DFT results

Compound, Symmetry, Method, Result, experimental value
cubic perovskite AgNiF3, -, r2SCAN+U, largest spin moment within a sphere 1.72 μB, -
lanthanum iron oxyarsenide (LaFeAsO), "P4/nmm, #129", r2SCAN, largest spin moment within a sphere 2.91 μB, "ordered moment 0.6 μB (for Fe, neutron powder diffraction)"
NbFeAl, "Imma, #74", r2SCAN, largest spin moment within a sphere 2.36 μB; best other order less best altermagnet -172 meV per magnetic atom, -
Li2Cu2TeO6, "C2/m, #12", r2SCAN+U, largest spin moment within a sphere 0.68 μB, -
olivine LiNiAsO4, -, r2SCAN+U, largest spin moment within a sphere 1.72 μB; best other order less best altermagnet -3.9 meV per magnetic atom, -
Tl2CuBr4, "P4/mmm, #123", r2SCAN+U+rVV10, largest spin moment within a sphere 0.44 μB, -
CrHf3S6, R-3, r2SCAN, largest spin moment within a sphere 3.53 μB, -
Na2Ti2As2O, "I4/mmm, #139", r2SCAN, largest spin moment within a sphere 0.49 μB; best other order less best altermagnet -32 meV per magnetic atom, -
Na3FeIn2O6, C2/m, r2SCAN+U, largest spin moment within a sphere 4.05 μB, -
MnPt6In, Fm-3m, r2SCAN, largest spin moment within a sphere 4.19 μB, -
FePd2F8, "C2/m, #12", r2SCAN+U, largest spin moment within a sphere 4.05 μB, -
Zr6FeP2, "P-62m, #189", r2SCAN, largest spin moment within a sphere 1.78 μB, -
RhRuF6, "P312, #149", r2SCAN, largest spin moment within a sphere 0.65 μB, -
BaFe2C2, "I4/mmm, #139", r2SCAN, largest spin moment within a sphere 1.52 μB, -
TiCrIrGa, "F-43m, #216", r2SCAN, largest spin moment within a sphere 3.13 μB, -
Hf2Co2Zn3, "C2/m, #12", r2SCAN, largest spin moment within a sphere 1.02 μB, -